{"formula": "Rb2TeF6", "sg": "I4/m, #87", "xc": "r2SCAN shifted to the HSE06 gap", "direct absorption edge (α = 1 μm⁻¹) [eV]": 5.53, "calculated absorption onset energy minus bandgap [eV]": 0.07, "direct absorption edge (α = 10 μm⁻¹) [eV]": 5.54, "direct absorption coefficient at 589 nm [per μm]": 0.00, "theoretical maximum power conversion efficiency of a 0.5 μm thick solar cell from direct absorption [%]": 0.0}
{"formula": "C32H37BrO5", "sg": "P1, #1", "xc": "r2SCAN+rVV10", "hole eff. mass (8° from [110]) [m0]": 20, "hole eff. mass (20° from [1−10]) [m0]": 32}
{"formula": "GaCo10B3", "sg": "Fm-3m, #225", "xc": "r²SCAN", "Bader volume averaged over Co sites [Å3]": 10.5, "Bader volume averaged over Ga sites [Å3]": 11.7, "Bader volume averaged over B sites [Å3]": 7.4}
{"formula": "ThCeCa2As4", "sg": "P2/m, #10", "xc": "r2SCAN+rVV10", "n(Ce 5d) per atom summed over filled states": 2.2, "n(Ce 4f) per atom summed over filled states": 1.0, "occupied Ce 4f band center relative to the valence band maximum [eV]": -0.56, "n(Th 6d) per atom summed over filled states": 2.5, "n(Th 5f) per atom summed over filled states": 0.5, "occupied Th 5f band center relative to the valence band maximum [eV]": -0.86}
{"formula": "GaPdMg2", "sg": "P2_1/m, #11", "xc": "r²SCAN", "mean atomic volume [A^3/atom]": 17.7}
{"formula": "Ga6VY2", "sg": "P-3m1, #164", "xc": "r²SCAN", "mean atomic volume [A^3/atom]": 18.6}
{"formula": "Y8Zn2In", "sg": "C2/m", "xc": "r²SCAN", "stiffness coefficient c46 [GPa]": 4.9}
{"formula": "MnPd6In", "sg": "P4/mmm", "xc": "r²SCAN", "fractional change in magnetic moment per fractional change in volume": 0.46, "modulus of hydrostatic compression [GPa]": 161}